| formula | symmetry | system | theory | remark | ω_max(Γ) [cm-1] |
|---|---|---|---|---|---|
| titanium gallium phosphide (Ti2GaP) | Cmcm | - | PET-OMat-S (machine-learned potential) | without LO-TO splitting | 424 |
| MoCo2 intermetallic | Cmcm | under 20 GPa | GGA-PBEsol | without LO-TO splitting | 336 |
| AuPbBi intermetallic | F-43m | lattice parameters set to AuSnBi values | HSE | without LO-TO splitting | 93 |
| ordered In0.5Sc1.5NAs | P3m1 | - | PET-MAD-S 1.6 (machine-learned potential) | without LO-TO splitting | 595 |